Calculated properties

The substitutional-interstitial Mo-H pair (Mo on the Al site) in Al in Fm-3m, #225 (supercell of 108 sites, pair distance 1.75 Å, 4 shared host neighbours, H with 5 neighbouring Al) was studied in DFT (r2SCAN), where its change in the relaxation volume on pairing equals -0.8 Å³, its largest displacement of a host atom equals 0.08 Å, its Bader charge of Mo equals -1.70 e, its shortest Mo-Al distance equals 2.79 Å, its displacement of Mo off the lattice site equals 0.01 Å and its Bader charge of H equals -1.07 e.
Within DFT (r2SCAN), the substitutional Cl-S pair (both on Cu sites) in Cu in Fm-3m, #225 (108-site cell, d_pair = 3.39 Å, site-to-site distance 3.57 Å, 4 host neighbors in common) is found to have a change in the relaxation volume on pairing of 0.0 Å³, a largest displacement of a host atom of 0.13 Å, a Bader charge of Cl of -0.62 e, a shortest Cl-Cu distance of 2.56 Å, a displacement of Cl off the lattice site of 0.12 Å and a Bader charge of S of -0.78 e.